formula & space group & system & method & remark & ΔE vs. I-4 order [meV per atom] \\
\hline
triclinic Zn₂SnGeP₄ & P1, triclinic & - & HSE & - & 1.688 \\
orthorhombic ZnGa₂Po₄ & Aem2, orthorhombic & - & SOGGA & doubtful: it includes the strain energy of another functional's geometry & 5.413 \\
tetragonal InGaAlTe₄ & P-4, tetragonal & P-4 order with 67% unlike pairs & GGA-PBEsol & doubtful & 14.94 \\
monoclinic AgAlGeS₄ & C2, monoclinic & - & PBE0 & doubtful: it includes the strain energy of another functional's geometry & 54.13 \\
triclinic Al₄Si₂SeS & P1, triclinic & - & r2SCAN+D3(BJ) & doubtful: it includes the strain energy of another functional's geometry & 44.18 \\
AgCuZnSnSe4 & P1 & - & HSE12 & doubtful: it includes the strain energy of another functional's geometry & -5.800 \\
triclinic NaLiInGaS₄ & P1, triclinic & - & r²SCAN & doubtful: it includes the strain energy of another functional's geometry & 74.30 \\
orthorhombic Hg₂MgZnSe₄ & Aem2, orthorhombic & - & HSE & - & -0.393 \\